DFT results

GaBP2 [R3m], neutral missing B atom, +1.6% biaxial strain in the (0001) plane (cubic {111}), 28-atom supercell; PBE; avg. 1NN radial relaxation around the defect (+ outward, − inward): 0.032 Å; greatest distance moved by any host atom: 0.536 Å
InGaTe2 [P-6m2], neutral In-on-Te antisite (next to 3 Ga), 32-atom cell; PBE+D3(BJ); avg. 1NN radial relaxation around the defect (+ outward, − inward): -0.101 Å; greatest distance moved by any host atom: 0.153 Å
Al6P3As2Sb [C2], neutral missing P atom (site 2 of 2), cell size N_atoms = 36; PBEsol; avg. 1NN radial relaxation around the defect (+ outward, − inward): -0.176 Å; greatest distance moved by any host atom: 0.479 Å
aluminum arsenide (AlAs), neutral missing As atom, cell size N_atoms = 32; PBE; avg. 1NN radial relaxation around the defect (+ outward, − inward): -0.230 Å; greatest distance moved by any host atom: 0.230 Å